{"formula": "γ-CuTi-type TiAg", "case": "(110) slab, film thickness 6.1 Å", "xc": "DFT-PBEsol", "remark": "doubtful", "N(E) within ~0.2 eV of EF [states/eV per atom]": 1.302}
{"formula": "TiIrO4", "sg": "Cmmm", "case": "(010) surface, 6.5 Å film", "xc": "DFT-PBE", "N(E) within ~0.2 eV of EF [states/eV per atom]": 0.640}
{"formula": "rock-salt ZrN", "sg": "No. 225", "case": "(001) slab, film thickness 13.7 Å", "xc": "DFT-r2SCAN", "N(E) within ~0.2 eV of EF [states/eV per atom]": 0.297}
{"formula": "Ta2NbSi6", "sg": "C222", "xc": "DFT-PBE", "N(E) within ~0.2 eV of EF [states/eV per atom]": 0.371}
{"formula": "TiMoN", "sg": "No. 109", "case": "(110) slab, film thickness 5.9 Å", "xc": "SCAN", "N(E) within ~0.2 eV of EF [states/eV per atom]": 0.872}
{"formula": "LiPd2Cu", "sg": "No. 225", "case": "(110) slab, film thickness 8.5 Å", "xc": "DFT (LDA)", "remark": "doubtful", "N(E) within ~0.2 eV of EF [states/eV per atom]": 0.551}
{"formula": "Ag2CuSn", "sg": "No. 59", "case": "(100) slab, film thickness 7.1 Å", "xc": "RPBE", "N(E) within ~0.2 eV of EF [states/eV per atom]": 0.333}
{"formula": "HfIn", "sg": "No. 62", "xc": "DFT-PBEsol", "N(E) within ~0.2 eV of EF [states/eV per atom]": 0.604}